compound; symmetry; case; method; result
Co3Cu; #164; -; PET-OMat-S (machine-learned potential); "GH 76.95 GPa; aggregate Young's modulus Y (VRH) 199.7 GPa; C11 283.9 GPa; C12 126.1 GPa; C13 87.38 GPa; C33 310.2 GPa"
anatase HfO2; #141; -0.5% biaxial strain parallel to (001); r2SCAN; "E_strain 0.762 meV/atom; direction-averaged in-plane stress σip (positive for tension) -1.626 GPa"